DFT results

Ta₃Tc (space group P4/mmm) by r²SCAN -> density 15.70 g/cm³, energy above competing phases 17 meV/atom, cohesive energy 7.85 eV/atom, states at Fermi level 0.56 per eV per atom
YSb₃Se₆ (space group P2₁/m) by r²SCAN+rVV10 -> density 5.73 g/cm³, energy above competing phases 46 meV/atom, cohesive energy 3.61 eV/atom
PbGe7 (space group P-43m) by r²SCAN -> shear modulus 43 GPa, Young's modulus 104 GPa
KP3O8 (space group Pnma), (010) surface by r²SCAN -> surface energy 0.22 J/m2
Hf2NbIn (space group Cmcm) by r²SCAN -> volume 20.6 Å³/atom
(131)-oriented Sc₅O₆ surface (space group C2/m) by r²SCAN -> adsorption energy of whole CH4 in r2SCAN -0.15 eV
(112)-oriented MnFeCo₂ surface (space group P4/mmm) by r²SCAN -> surface energy 2.71 J/m2
BaAu₃Ge (space group I4mm) by r²SCAN -> density 11.33 g/cm³, energy above competing phases 22 meV/atom, cohesive energy 3.80 eV/atom, states at Fermi level 0.45 per eV per atom
Co3Be5 (space group Cmmm), (221) surface by r²SCAN -> adsorption energy of O by r2SCAN -1.822 eV
Cs₂CaH₄ (space group I4/mmm), gap: HSE06 by the Bethe-Salpeter equation (on r²SCAN's bands, from HSE06's gap) -> photon energy of the first bright exciton (counted from HSE06's gap) 3.24 eV
Th₃NbC₄ (space group Pm-3m) by r²SCAN+rVV10 -> shear modulus 96 GPa, Young's modulus 240 GPa
Ca2Pt7AlAs3 (space group I-4m2) by r²SCAN -> bulk modulus 146 GPa
(010)-oriented BaYCuTe₃ surface (space group Cmcm) by r²SCAN -> surface energy 0.47 J/m2
ZnHf₃N₂ (space group P6₃/mmc), Heᵢ by r²SCAN -> binding energy of one added He atom -1.39 eV, volume that one added He atom takes up 4.9 Å³, change of the cell's net moment with one He atom added 0.00 μB
Ti₁₅CrSi₁₆ (space group Cm) by r²SCAN -> shear modulus 100 GPa, Young's modulus 246 GPa
(010)-oriented RbBiO₂ surface (space group C2/c) by HSE06, as a correction to r²SCAN+rVV10 -> ionisation energy by HSE06 4.15 eV, electron affinity by HSE06 1.19 eV
CaHfSb₂ (space group R-3m) by r²SCAN, harmonic -> lowest optical phonon at Γ (negative if imaginary) by r2SCAN 104 cm⁻¹, highest phonon at Γ without the LO shift by r2SCAN 190 cm⁻¹, lowest phonon among the waves that double the cell (negative if imaginary) by r2SCAN 43 cm⁻¹, most imaginary phonon (negative, or 0 if there is none) by r2SCAN 0 cm⁻¹, top of the phonon spectrum by r2SCAN 201 cm⁻¹, mean phonon frequency by r2SCAN 123 cm⁻¹
Sm3TmO6 (space group R-3) by HSE -> energy of formation -3.63 eV/atom
Ag₂CdGeTe₂Se₂ (space group C2) by HSE -> calculated band gap 0.95 eV
(110)-oriented zinc-blende gallium arsenide surface (space group F-43m) by r²SCAN+rVV10 -> semilocal electron affinity 4.37 eV, semilocal ionisation energy 5.16 eV; vs measured: electron affinity 4.07 eV (single crystal, (110) face, photoelectric threshold minus gap), ionisation energy 5.47 eV ((110) face, 300 K, photoelectric threshold)
Ti₃MoRh (space group Cmcm) by r²SCAN -> density 7.34 g/cm³, energy above competing phases 6 meV/atom, cohesive energy 5.47 eV/atom, states at Fermi level 0.72 per eV per atom
RhMo₇(P₂O₇)₈ (space group P-1) by r²SCAN+U (remark: the magnetic order is undecided) -> net moment 0.11 μB/atom
ZrTi4C5 (space group I4/m) by r²SCAN -> shear modulus 180 GPa, Young's modulus 435 GPa
MgNi₄₇Cu₁₆ (space group I4/mmm) by r²SCAN (remark: the magnetic order is undecided) -> largest atomic moment 0.64 μB, magnetisation 0.43 T, size of the spin polarisation at Fermi level 59 %